DFT results

1. KTiI$_{3}$ (P1): r²SCAN+U+rVV10 average Bader volume of K 23.6 Å³, average Bader volume of Ti 13.7 Å³, average Bader volume of I 50.8 Å³
2. Ba$_{2}$YGaS$_{5}$ (P$\bar{1}$): r²SCAN+rVV10 average Bader volume of Ba 26.1 Å³, average Bader volume of Y 14.7 Å³, average Bader volume of Ga 11.8 Å³, average Bader volume of S 31.2 Å³
3. Ca$_{5}$Sn$_{3}$Br (C2/m): DFT (r2SCAN) average Bader volume of Ca 16.0 Å³, average Bader volume of Sn 51.9 Å³, average Bader volume of Br 32.6 Å³
4. Gd$_{6}$C$_{3}$Cl$_{5}$ (C2/m): DFT (r2SCAN) average Bader volume of Gd 16.9 Å³, average Bader volume of C 19.8 Å³, average Bader volume of Cl 29.5 Å³
5. Mg4(CN2)N2 (Pnma): DFT (r2SCAN) average Bader volume of Mg 5.2 Å³, average Bader volume of C 6.0 Å³, average Bader volume of N 18.4 Å³
6. Sr$_{2}$IO$_{6}$ (P4/mnc): DFT (r2SCAN) average Bader volume of Sr 17.1 Å³, average Bader volume of I 8.1 Å³, average Bader volume of O 15.2 Å³
7. Nb$_{5}$O$_{9}$ (P$\bar{1}$): DFT (r2SCAN) average Bader volume of Nb 10.8 Å³, average Bader volume of O 12.5 Å³
8. KZnAuTe$_{2}$ (Cmme): r²SCAN+rVV10 average Bader volume of K 24.9 Å³, average Bader volume of Zn 15.9 Å³, average Bader volume of Au 29.5 Å³, average Bader volume of Te 43.2 Å³
9. WFe$_{14}$Ge (Cmmm): DFT (r2SCAN) average Bader volume of W 15.2 Å³, average Bader volume of Fe 11.6 Å³, average Bader volume of Ge 14.7 Å³
10. MgHf2ZrIr4 (R-3m): DFT (r2SCAN) average Bader volume of Mg 5.2 Å³, average Bader volume of Hf 12.3 Å³, average Bader volume of Zr 11.7 Å³, average Bader volume of Ir 23.7 Å³
11. Ti$_{4}$Pd (I4/mmm): DFT (r2SCAN) average Bader volume of Ti 15.0 Å³, average Bader volume of Pd 22.5 Å³
12. Ca$_{2}$Pd$_{7}$Al$_{12}$ (P$\bar{6}$): DFT (r2SCAN) average Bader volume of Ca 14.0 Å³, average Bader volume of Pd 30.1 Å³, average Bader volume of Al 9.6 Å³
13. KLaFe(CN)$_{6}$ (P$\bar{3}$1c): DFT (r2SCAN) average Bader volume of K 21.5 Å³, average Bader volume of La 20.4 Å³, average Bader volume of Fe 7.8 Å³, average Bader volume of C 11.0 Å³, average Bader volume of N 23.4 Å³
14. C$_{18}$H$_{18}$N$_{2}$O (P$\bar{1}$): r²SCAN+rVV10 average Bader volume of C 10.2 Å³, average Bader volume of H 6.7 Å³, average Bader volume of O 13.5 Å³, average Bader volume of N 12.8 Å³
15. Cs$_{2}$(PF$_{6}$)I (R$\bar{3}$m): DFT (r2SCAN) average Bader volume of Cs 39.3 Å³, average Bader volume of P 2.1 Å³, average Bader volume of I 64.4 Å³, average Bader volume of F 15.4 Å³
16. BaMg$_{5}$In$_{7}$ (Imm2): DFT (r2SCAN) average Bader volume of Ba 28.9 Å³, average Bader volume of Mg 8.8 Å³, average Bader volume of In 36.7 Å³
17. Mg$_{2}$InBi (P2$_{1}$/m): r²SCAN+rVV10 average Bader volume of Mg 8.3 Å³, average Bader volume of In 35.8 Å³, average Bader volume of Bi 48.7 Å³
18. CsBaCuBr4 (P21/m): r²SCAN+rVV10 average Bader volume of Cs 39.0 Å³, average Bader volume of Ba 27.1 Å³, average Bader volume of Cu 14.9 Å³, average Bader volume of Br 37.4 Å³
19. SrNiSi (Pnma): DFT (r2SCAN) average Bader volume of Sr 20.2 Å³, average Bader volume of Ni 18.8 Å³, average Bader volume of Si 26.9 Å³
20. Sr$_{2}$PdPtGa$_{4}$ (Amm2): DFT (r2SCAN) average Bader volume of Sr 19.7 Å³, average Bader volume of Pd 23.1 Å³, average Bader volume of Pt 26.2 Å³, average Bader volume of Ga 21.3 Å³
21. Y$_{2}$NiAuAl$_{6}$ (P4mm): DFT (r2SCAN) average Bader volume of Y 16.5 Å³, average Bader volume of Ni 28.1 Å³, average Bader volume of Au 35.9 Å³, average Bader volume of Al 14.8 Å³
22. PbSn$_{3}$S$_{4}$ (Pm): r²SCAN+rVV10 average Bader volume of Pb 23.7 Å³, average Bader volume of Sn 22.4 Å³, average Bader volume of S 26.4 Å³
23. Au$_{11}$Bi$_{3}$ (Immm): DFT (r2SCAN) average Bader volume of Au 20.1 Å³, average Bader volume of Bi 22.6 Å³
24. RhPt$_{3}$Bi$_{4}$ (P2/m): DFT (r2SCAN) average Bader volume of Rh 19.3 Å³, average Bader volume of Pt 22.4 Å³, average Bader volume of Bi 23.4 Å³
25. Na$_{2}$LaReN$_{4}$ (Pmn2$_{1}$): DFT (r2SCAN) average Bader volume of Na 9.2 Å³, average Bader volume of La 22.8 Å³, average Bader volume of Re 13.4 Å³, average Bader volume of N 20.2 Å³
26. CaBi$_{2}$Ta$_{2}$O$_{9}$ (C2/m): DFT (r2SCAN) average Bader volume of Ca 12.0 Å³, average Bader volume of Bi 19.9 Å³, average Bader volume of Ta 8.9 Å³, average Bader volume of O 13.6 Å³
27. Ca5Ga2As6 (Pbam): DFT (r2SCAN) average Bader volume of Ca 14.1 Å³, average Bader volume of Ga 17.3 Å³, average Bader volume of As 34.3 Å³
28. Ce$_{6}$Mg$_{23}$Sb (Fm$\bar{3}$m): DFT (r2SCAN) average Bader volume of Ce 28.8 Å³, average Bader volume of Mg 24.7 Å³, average Bader volume of Sb 41.5 Å³
29. PbAcCu$_{2}$F$_{8}$ (I$\bar{4}$): r²SCAN+U average Bader volume of Pb 20.0 Å³, average Bader volume of Cu 13.3 Å³, average Bader volume of Ac 20.6 Å³, average Bader volume of F 15.0 Å³
30. PtIn$_{2}$ (C2/m): DFT (r2SCAN) average Bader volume of Pt 23.3 Å³, average Bader volume of In 19.7 Å³
31. C$_{5}$H$_{18}$CeClO$_{10}$ (P$\bar{1}$): r²SCAN+rVV10 average Bader volume of Ce 16.8 Å³, average Bader volume of H 3.2 Å³, average Bader volume of C 6.9 Å³, average Bader volume of O 17.0 Å³, average Bader volume of Cl 30.9 Å³
32. Hf$_{2}$NiAl$_{8}$ (P4/mmm): DFT (r2SCAN) average Bader volume of Hf 16.7 Å³, average Bader volume of Ni 28.2 Å³, average Bader volume of Al 14.6 Å³